{"compound": "Li2Sr2CTe", "space_group": "Pmn21", "method": "LDA", "calculated band gap Eg [eV]": 0.60}